Simulation summary

Within rev-vdW-DF2 on r2SCAN+rVV10 geometries, one Ca atom on free-standing nanoporous graphene with a F-terminated one-ring pore (6 C atoms removed, 6 rim atoms each bonded to one F) (remark: the same calculation in r2SCAN+rVV10 missed its lab check) is found to have a transition-state energy for penetration relative to the free atom of -1.82 eV and a relative energy of the pass-through transition state (zero: adatom on pristine sheet) of -0.91 eV.
Within RPBE-D3(0) on r2SCAN+rVV10 geometries, one Br atom on free-standing monolayer h-BN with a four-atom hole (one N and its three neighbours) (remark: r2SCAN+rVV10 missed the one such barrier measured; bonds of the sheet break open; the top is no saddle, but the path's highest minimum; partly strain, at r2SCAN+rVV10's lattice constant) is found to have a transition-state energy for permeation relative to the free atom of -0.78 eV, a relative energy at the transition state for passing through the sheet (reference ½ Br2) of 0.34 eV and an energy at the transition state for passing through, with respect to adsorption on the pristine sheet of -0.30 eV.
one P atom on free-standing monolayer 1H-WSe2 with two Se vacancies, one in each face and as close as they can be was studied in r2SCAN+rVV10 (remark: r2SCAN+rVV10 missed the one such barrier measured; bonds of the sheet break open), where its transition-state energy for permeation relative to the free atom equals -3.37 eV and its energy at the transition state for passing through, with respect to adsorption on the pristine sheet equals -2.99 eV.
Within rev-vdW-DF2 on r2SCAN+rVV10 geometries, one Si atom on suspended graphene with a hexavacancy whose 6 rim carbons are each passivated by one F (remark: r2SCAN+rVV10 missed the one such barrier measured; partly strain, at r2SCAN+rVV10's lattice constant) is found to have a transition-state energy for permeation relative to the free atom of -1.19 eV and an energy at the transition state for passing through, with respect to adsorption on the pristine sheet of -0.51 eV.